Calculated properties

rev-vdW-DF2 run on Al(C2H5)2Cp adsorbed on Al/Ir-terminated IrAl(110) finished: shortest interfacial Al–Ir bond, adsorbate Al to surface Ir = 2.48 Å, shortest bond between an Al atom of the adsorbate and an Al atom of the surface = 2.59 Å, shortest interfacial C–Ir bond, adsorbate C to surface Ir = 2.21 Å, shortest interfacial C–Al bond, adsorbate C to surface Al = 2.31 Å, d_max(Al-C) within the adsorbate = 2.41 Å, largest C-C bond length inside the adsorbate = 1.54 Å